Computed values

r2SCAN+U run on CaTaWO6 (P42nm) finished: average Bader volume per Ca atom = 11.3 Å3, average Bader volume per Ta atom = 9.2 Å3, average Bader volume per W atom = 9.9 Å3, average Bader volume per O atom = 13.6 Å3
r²SCAN run on Y2CoPtSi4 (#38) finished: 11 component of the elastic stiffness tensor in Voigt notation = 196 GPa, 12 component of the elastic stiffness tensor in Voigt notation = 84.0 GPa, 13 component of the elastic stiffness tensor in Voigt notation = 135 GPa, 22 component of the elastic stiffness tensor in Voigt notation = 189 GPa, 23 component of the elastic stiffness tensor in Voigt notation = 95.4 GPa, 33 component of the elastic stiffness tensor in Voigt notation = 212 GPa
r²SCAN run on Ca2CuIn3 (#8) finished: width of the photon-energy range with hyperbolic dispersion = 0.00 eV, mean ε2 over 800–2500 nm (interband only, no Drude term) = 30
r²SCAN run on SrCu5Si2 (#71) finished: volume-normalized absorption cross section of a small nanosphere in water (400–700 nm) = 28 μm²/μm³, volume-normalized absorption cross section of a small nanosphere in water (700–1350 nm) = 5.2 μm²/μm³
r²SCAN run on YRuAl (#62) finished: real part of the dielectric function at 633 nm = -1.8, ε_2 at 633 nm = 24
r²SCAN run on Ni6Pt2Ge (#12) finished: product of resistivity and electron mean free path along the least favourable axis = 14.2 ×10⁻¹⁶ Ω m², charge-current spin polarization P_j = 44 %
r²SCAN run on FeCo2Al4 (I4/mmm) finished: V_zz(Fe) = -1.85 ×10²¹ V/m², asymmetry parameter of the electric field gradient at Fe = 0.00, V_zz(Co) = 2.32 ×10²¹ V/m², asymmetry parameter of the electric field gradient at Co = 0.44, unsigned quadrupole coupling constant (QCC) of Co = 23.6 MHz, highest nuclear quadrupole resonance frequency of cobalt = 4.95 MHz
r2SCAN+U run on CuAs2O6 (P42/mnm) finished: minimum As–O interatomic distance = 1.83 angstrom, minimum Cu–O interatomic distance = 1.96 angstrom
r²SCAN run on bismuth indate (#148) finished: calculated smallest direct band-gap energy E_g,dir = 2.15 eV, calculated E_gap with SO coupling = 1.99 eV
r²SCAN run on Y4RhSe2S (#10) finished: shear modulus = 39.7 GPa, E = 101 GPa, negative ratio of transverse to axial strain = 0.27, mass density = 5.72 g/cm³, K = 74.8 GPa, universal anisotropy = 0.48
r²SCAN run on CaAl2Ge2 (#194) (remark: metallic, and in good metals electrons carry most of the heat) finished: Pugh ratio (K/G) = 1.76, longitudinal sound velocity = 5.50 km s⁻¹, transverse elastic wave velocity v_t = 3.13 km s⁻¹, average acoustic velocity = 3.48 km s⁻¹, Debye temperature θ_D = 371 K, minimum lattice thermal conductivity κ_min = 0.84 W/mK
r²SCAN run on VMo2NiP4 (#164) finished: unscreened plasma frequency = 2.31 eV, rms electron group velocity at E_F = 2.90 ×10⁵ m/s, ρ_0 × λ = 28.6 ×10⁻¹⁶ Ω m², lowest Drude plasma frequency = 1.54 eV, largest principal plasma frequency = 2.61 eV, ρ × λ (best axis) = 22.3 ×10⁻¹⁶ Ω m²
r2SCAN+rVV10 run on Cd(NH3)2S (#15) finished: average Bader volume per Cd atom = 18.6 Å3, average Bader volume per N atom = 15.5 Å3, average Bader volume per H atom = 3.3 Å3, average Bader volume per S atom = 31.0 Å3
r²SCAN run on ordered Ta0.5Nb0.5GeAs (#99) (remark: metallic, and in good metals electrons carry most of the heat) finished: Pugh ratio (K/G) = 1.54, longitudinal sound velocity = 5.55 km s⁻¹, transverse elastic wave velocity v_t = 3.28 km s⁻¹, average acoustic velocity = 3.63 km s⁻¹, Debye temperature θ_D = 421 K, minimum lattice thermal conductivity κ_min = 1.0 W/mK
r²SCAN run on Ca4NpN4 (C2/m) finished: electron effective mass m* = 3.30 m_0
r²SCAN run on Ca5Pt (#62) finished: Ca 3d projected DOS at the Fermi level (states/eV per Ca atom) = 0.57, Pt 5d projected DOS at the Fermi level (states/eV per Pt atom) = 0.092